Simulation summary

With DFT-HSE06, we obtain for LaPdSn(001) surface (#62) (thickness t = 4.0 Å) a work function of 2.72 eV. With r2SCAN+SOC, we obtain for TiIn3 (#139) a density of states within about 0.4 eV of the Fermi level of 0.501 states/eV per atom. Calculations on half-Heusler ScRhTe with mBEEF yield a volume of 20.3 Å³/atom. Calculations on Zr4PdAu(110) surface (#123) (thickness t = 7.0 Å) with DFT-r2SCAN yield a mean distance to the nearest neighbour of 2.849 Å, a distance between the film's outermost nuclei of 4.562 Å and a shortest distance between two atoms of 2.807 Å. With DFT-r2SCAN, we obtain for K2SnBr4 (#12) a mean electron effective mass of 0.64 m_e. Calculations on a substitutional As impurity at the Se site (site 4 of 4) in Mg3Pb4S3Se4 (#8) (substituted fraction x = 1/12) with AM05 yield a calculated widest gap near the Fermi level of 0.260 eV and a calculated gap between filled and empty levels of 0.000 eV. With DFT-HSE06, we obtain for a neutral Cr vacancy (site 2 of 2) in SrCaCr2O8 (#119) (periodic cell with 36 atoms) a mean outward shift of the defect site's first shell of neighbours of -0.367 Å and a largest shift of a host atom of 0.374 Å. Calculations on a neutral Al vacancy in Mg6GaAl (P4/mmm) (64-atom cell, from the pure elements) with DFT-PBEsol yield a formation energy of 0.89 eV. With r2SCAN+rVV10, we obtain for a substitutional Te impurity at the S site (site 2 of 3) in wurtz-stannite Cu2MnSiS4 (substituted fraction x = 1/16) a net spin moment of the cell of 20 μB and a largest spin moment on one atom of 4.321 μB. With HSEsol, we obtain for Sr2CaMg3(110) surface (#123) (thickness t = 11.5 Å) (remark: doubtful: it includes the strain energy of another functional's geometry) a surface energy of 0.54 J/m2. With DFT-r2SCAN, we obtain for a substitutional Sb impurity at the Ag site in delafossite AgInO2 (substituted fraction x = 1/7) (remark: doubtful: differences from other cells or methods may come from unequal k-meshes, smearings or other settings) a largest spin moment on one atom of 0.306 μB. Calculations on a substitutional Y impurity at the Ca site in CaTi2O4 (#63) (substituted fraction x = 1/6) with DFT-PBEsol yield a substitution energy of -0.02 eV. With DFT-PBEsol, we obtain for the (001) surface of Ag3TeS3 (P21/m) (8.1 Å film) a density of states within about 0.2 eV of the Fermi level of 0.298 states/eV per atom. Calculations on a substitutional Ca impurity at the In site (3-fold site) in In3Se4 (#166) (substituted fraction x = 1/12) with HSE06+D3(BJ) (remark: doubtful) yield a substitution energy of -2.72 eV. Calculations on As substituting for Se (site 2 of 4) in CdZn5S2Se4 (P1) (1 in 8) with WC (remark: doubtful) yield a net spin moment of the cell of 0.000 μB and a largest spin moment on one atom of 0.000 μB. Calculations on a substitutional B impurity at the C site in LiCoC4O4 (#215) (doped with 25% boron) with AM05 yield a net spin moment of the cell of 0.969 μB and a largest spin moment on one atom of 0.479 μB.